Crystal & Symmetry & System & Functional & Remark & Surface energy [J/m2] \\
\hline
Fe3CoAl & R-3m & (11-20) surface & r2SCAN & - & 2.37 \\
tetragonal Zn$_2$SnSiP$_4$ & I-4, No. 82 & (101) surface plane & r²SCAN+rVV10 & may be polar & 1.18 \\
cubic Cu$_6$TaNbSe$_8$ & F-43m, No. 216 & (310) surface plane & r2SCAN & - & 0.59 \\
orthorhombic NiPdSi$_2$ & Pmc2$_1$, No. 26 & (120) surface plane, non-spin-polarized & r2SCAN & - & 1.53 \\
Cu6Sn5 & C2/c & (11-2) surface & r2SCAN & - & 0.92 \\
Li2PdSb & F-43m & (110) surface & r²SCAN+rVV10 & - & 0.93 \\
hexagonal RuB (ruthenium monoboride) & P-6m2, No. 187 & (11-20) surface plane & r2SCAN & - & 3.12 \\
tetragonal ZrCu$_6$Si$_2$ & P4/mmm, No. 123 & (111) surface plane & r2SCAN & - & 1.59 \\
tetragonal Cu$_2$BeSiTe$_4$ & I-42m, No. 121 & (101) surface plane & r²SCAN+rVV10 & - & 0.53 \\
cubic Ga$_8$As$_7$P & F-43m, No. 216 & (110) surface plane & r2SCAN & - & 0.74 \\
hexagonal Sc$_2$InS & P6$_3$/mmc, No. 194 & (20-21) surface plane & r²SCAN+rVV10 & - & 1.18 \\
TlBi & P21/m & (001) surface & RPBE & - & 0.03 \\
monoclinic In$_3$AsO$_7$ & P2$_1$/m, No. 11 & (11-1) surface plane & r2SCAN & - & 1.27 \\
cubic ScMg$_2$Pt & Fm-3m, No. 225 & (331) surface plane & r2SCAN & perhaps lowered by a distortion & 0.87 \\
Ni5GeP & P4/mmm & (001) surface, no spin & PBEsol & - & 2.03 \\
Sc2(SeO3)3 & P63/m & (11-22) surface & r2SCAN & - & 0.45 \\